* amorphous LaAlO₃ network, reaction Al-O + NH3 → Al-NH2 + H-O of one molecule with one Al-O bond, at one 1.78 Å bond picked for a low transition state and for a low product, with the attacked Al bonded to 4 O, and the leaving O to 3 Al and 1 La at angles of 91°, 92° and 175° to the bond, with the molecule beside it, before it reacts: r2SCAN+rVV10 (remark: a learned potential made the glass) Bader charge of the attacked Al 2.49 e, Bader charge of the leaving O -1.64 e, Bader charge of the molecule's N -1.47 e, Bader charge of the transferred H 0.48 e
* amorphous MgAl₂O₄ network, reaction Al-O + HF → Al-F + H-O of one molecule with one Al-O bond, at one 1.74 Å bond picked as typical, with the attacked Al bonded to 4 O, and the leaving O to 2 Al and 1 Mg at angles of 94° and 122° to the bond, in the product: r2SCAN+rVV10 (remark: a learned potential made the glass; other bonds change too; the molecule falls apart with no barrier; the attacked bond doesn't fully break) Bader charge of the attacked Al 2.51 e, Bader charge of the leaving O -1.50 e, Bader charge of the molecule's F -0.90 e, Bader charge of the transferred H 0.64 e